Simulation summary

Crystal	Symmetry	Case	Theory	Remark	Result
rhombohedral GdNaSe2	R-3m, no. 166	-2.4% biaxial strain in the (0001) plane	HSE	-	total magnetic moment per atom 1.75 μB per atom
Sn3GeO8	P-4m2	+1% biaxial strain in the (110) plane	DD-PBE0	-	calculated lowest direct band-gap energy E_dir 4.093 eV
hexagonal C2PSiW4	P-6m2, no. 187	on the lattice of Nb4SiC2P	HISS+SOC	-	DOS within ~0.2 eV of EF 0.422 states/eV per atom
tetragonal Cr5N2NiPt2	I4/mmm, no. 139	-	r2SCAN+rVV10	doubtful: it includes the strain energy of another functional's geometry	E_form -0.28 eV per atom
monoclinic Ag2BeSe2SnTe2	C2, no. 5	-	GGA-PBEsol	-	cell volume per atom 26.5 Å^3/atom
trigonal AgGa2Ni2	P-3m1, no. 164	on the lattice of Pt2AgGa2	r²SCAN	-	DOS within ~0.2 eV of EF 0.538 states/eV per atom
orthorhombic CrIrRu5Ti	Amm2, no. 38	at 8 GPa	PET-OMat-S (machine-learned potential)	-	lowest zone-centre optic mode frequency (negative when imaginary) 104.2 cm⁻¹
Cs2CaCd2Te4	C2/m	-	WC	-	directionally averaged hole effective mass (harmonic mean) 0.457 m0
tetragonal ordered Hf1.5Ti0.5Rh	P4/mmm, no. 123	-	GGA-PBEsol	-	DOS within ~0.2 eV of EF 0.891 states/eV per atom; shear modulus (VRH average) 59.66 GPa; modulus of elasticity (Hill average) 159.1 GPa; second-order elastic constant C11 233.1 GPa; second-order elastic constant C12 139.8 GPa; second-order elastic constant C13 119.2 GPa
orthorhombic CGe2Si2Sn3	Amm2, no. 38	-	DFT-LDA	-	cell volume per atom 22.0 Å^3/atom
tetragonal BeTe4Zn3	P-4m2, no. 115	-	r²SCAN	doubtful: two programs disagree under PBEsol	Δn (ne − no) 0.006
tetragonal ordered Hf0.25Zr0.75NbN	I4mm, no. 107	-	GGA-PBEsol	-	lowest zone-centre optic mode frequency (negative when imaginary) 123.3 cm⁻¹
hexagonal SeTi2	P6_3/mmc, no. 194	on the lattice of Hf2Se	HSE	-	DOS within ~0.2 eV of EF 0.584 states/eV per atom
tetragonal AgNbO4Rb2	I-4, no. 82	-	MACE-MPA-0 (machine-learned potential)	-	bulk elastic modulus 36 GPa
monoclinic ordered SnS0.75Te0.25	C2/m, no. 12	-	r²SCAN	-	ρ 5.498 g/cm³; mean NN distance 2.862 Å; a 14.11 Å; b-axis length 4.207 Å; unit cell dimension c 7.184 Å; β (conventional cell) 98.42 degrees
orthorhombic PtTiZr	Imma, no. 74	-	PET-OMAD-S (machine-learned potential)	-	lowest zone-centre optic mode frequency (negative when imaginary) 61.47 cm⁻¹